DFT results

r2SCAN+U predicts that SrMnSi$_4$O$_{10}$ (space group P4/ncc) has an energy above the hull (EAH) of 27 meV per atom and a ρ$_{calc}$ of 3.11 g/cm^3.
r2SCAN+rVV10 gives Ra2TeSe2 (space group I4/mmm) an energy above the hull (EAH) of 3 meV per atom, an atomization energy per atom of 4.05 eV atom⁻¹, a ρ$_{calc}$ of 6.73 g/cm^3 and a formation energy with SOC of -1.796 eV atom⁻¹.
r2SCAN predicts that SmRhZn (space group Pnma) has a free-carrier plasma energy without interband screening of 3.89 eV, a lowest unscreened intraband plasma energy over electric-field directions of 3.00 eV, a lowest plasmon frequency of 13.10 eV, an absorptance averaged over the solar spectrum in the opaque limit of 40 %, a T$_{lum}$ (film thickness 10 nm) of 20 % and a width of the hyperbolic region of 0.00 eV.
r2SCAN+rVV10 gives BaZn$_3$Sb$_3$ (space group R$\bar{3}$) a N(E$_F$) of 0.33 per eV per atom.
HSE06 gives CeMnH5 (space group Cmcm) a max abs(m) in Ce atomic spheres of 0.93 μB and a max abs(m) in Mn atomic spheres of 0.78 μB.
r2SCAN gives SrY$_2$Ag (space group P4mm) a Sr 4d PDOS at E$_F$ (states/eV/Sr atom) of 0.54, an Y 4d PDOS at E$_F$ (states/eV/Y atom) of 0.48 and an Ag 4d PDOS at E$_F$ (states/eV/Ag atom) of 0.027.
r2SCAN shifted to the HSE06 gap gives Li$_5$AgSe$_3$ (space group C2/c) a direct-transition absorption onset at α = 1 × 10⁴ cm⁻¹ of 2.89 eV, a computed onset–gap separation (E$_{onset}$ − E$_{gap}$) of 0.07 eV, a direct-transition absorption onset at α = 10 × 10⁴ cm⁻¹ of 3.58 eV, a direct-transition absorption coefficient α(589 nm) of 0.00 per μm and a theoretical maximum power conversion efficiency of a 0.5 μm thick solar cell from direct absorption of 5.9 %.
r2SCAN+rVV10 shifted to the HSE06 gap predicts that Al$_2$AmCl$_8$ (space group P2/c) has a direct-transition absorption onset at α = 1 × 10⁴ cm⁻¹ of 3.37 eV, a computed onset–gap separation (E$_{onset}$ − E$_{gap}$) of 0.32 eV, a direct-transition absorption onset at α = 10 × 10⁴ cm⁻¹ of 4.16 eV, a direct-transition absorption coefficient α(589 nm) of 0.00 per μm and a theoretical maximum power conversion efficiency of a 0.5 μm thick solar cell from direct absorption of 2.0 %.
r2SCAN+rVV10 shifted to the HSE06 gap gives Fr$_5$PaO$_5$ (space group C2/m) a long-wavelength refractive index of 1.95, an ε$_∞$ of 3.81, an index of refraction at 589 nm of 2.01, a zero-frequency electronic birefringence Δn(0) of 0.105, a birefringence at 589 nm of 0.137 and a direct-transition absorption onset at α = 1 × 10⁴ cm⁻¹ of 2.94 eV.
r2SCAN predicts that Ni2RhPt3 (space group Cmmm) has a magnitude of the Ni spin magnetic moment with spin-orbit coupling of 0.97 μB, a magnitude of the Rh spin magnetic moment with spin-orbit coupling of 0.89 μB, a magnitude of the Pt spin magnetic moment with spin-orbit coupling of 0.40 μB and a net spin moment with SOC of 3.84 μB per formula unit.
r2SCAN+U predicts that Rb2NaCeF6 (space group I4/m) has a Na quadrupolar coupling constant C$_Q$ (absolute value) of 0.296 MHz and a highest-frequency Na NQR line of 0.148 MHz.
r2SCAN predicts that MoNi6Rh (space group Fmmm) has an electric field gradient V$_{zz}$ at Mo of -2.73 ×10²¹ V/m², a (V$_{xx}$ − V$_{yy}$)/V$_{zz}$ at the Mo site of 0.75, a Mo quadrupolar coupling constant C$_Q$ (absolute value) of 1.45 MHz, a highest-frequency Mo NQR line of 0.400 MHz, an electric field gradient V$_{zz}$ at Rh of 7.92 ×10²¹ V/m² and a (V$_{xx}$ − V$_{yy}$)/V$_{zz}$ at the Rh site of 0.36.
r2SCAN gives KRh2SbP (space group I4mm) an electric field gradient V$_{zz}$ at K of -1.08 ×10²¹ V/m², a (V$_{xx}$ − V$_{yy}$)/V$_{zz}$ at the K site of 0.00, a K quadrupolar coupling constant C$_Q$ (absolute value) of 1.57 MHz, a highest-frequency K NQR line of 0.787 MHz, an electric field gradient V$_{zz}$ at Rh of 3.01 ×10²¹ V/m² and a (V$_{xx}$ − V$_{yy}$)/V$_{zz}$ at the Rh site of 0.45.
r2SCAN predicts that Ni$_{15}$Cu$_4$Ge (space group P4/mmm) has a volume of 10.8 Å³/atom.
r2SCAN predicts that YNi$_2$CuGa$_4$ (space group R$\bar{3}$m) has an optical absorption per unit volume of a small spherical particle in water between 400 and 700 nm of 18 μm²/μm³ and an optical absorption per unit volume of a small spherical particle in water between 700 and 1350 nm of 6.7 μm²/μm³.
r2SCAN predicts that Ce$_2$SmY$_3$N$_6$ (space group C2/m) has a net magnetisation (Sm-4f moments not included) of 0.00 μB per formula unit.